With r²SCAN, we obtain for Lu2ScGaO6 (space group P21/c) a density of 8.26 g/cm³, an energy above competing phases of 43 meV/atom and a cohesive energy of 6.65 eV/atom. With r²SCAN, we obtain for the (101) facet of SnGe2O6 (space group P42/mnm) a surface energy of 1.0 J/m². Calculations on HgZnO2 (space group I-4m2) with r²SCAN yield an electronic permittivity by r2SCAN of 4.88. Calculations on In6SnO7(OH)7 (space group P1) with r²SCAN yield a formation energy of -1.5 eV per atom. With r2SCAN+U+rVV10, we obtain for TaVO5 (space group Cc) a net magnetic moment of 0.0 μB per atom. Calculations on the (10-13) facet of WRu3 (space group P63/mmc) with r²SCAN yield a work function of 4.5 eV. Calculations on K5Na2Mg7H8F13 (space group P-4m2) with r²SCAN yield a net magnetic moment of 0.0 μB per atom. With r²SCAN, we obtain for the (001) facet of MgTi(PO4)2 (space group C2/m) (remark: may be polar) a surface energy of 2.2 J/m². With r2SCAN+rVV10, we obtain for Sr8Bi4OF2 (space group I4/mmm) a shear modulus of 28 GPa and a Young's modulus of 70 GPa. Calculations on BeTi3B6O16 (space group R3m) with r2SCAN+U yield a density of 3.73 g/cm³ and an energy above competing phases of 60 meV/atom. Calculations on chalcopyrite AgFeSe2 with r²SCAN yield a bulk modulus of 57 GPa. With r²SCAN, we obtain for TlBa3Cu8Te2Se6 (space group P4/mmm) a volume of 23 Å³ per atom. With r²SCAN, we obtain for Cu2Si (space group Fm-3m) a formation energy of 0.1 eV per atom. Calculations on SrO2 (space group I4/mmm) with r2SCAN+rVV10 yield a computed least direct gap of 3.41 eV. Calculations on RbNaMo2O4 (space group P2/m) with Boltzmann equation in r2SCAN+U yield a share of the lattice thermal conductivity that is tunnelling between modes at 300 K by the Boltzmann equation in r2SCAN+U of 8.84 % and a mean width of the phonons, as a share of their frequency, in r2SCAN+U at 300 K of 4.8 %. With r²SCAN, we obtain for BeGa2O4 (space group I-42d) a bulk modulus of 144 GPa.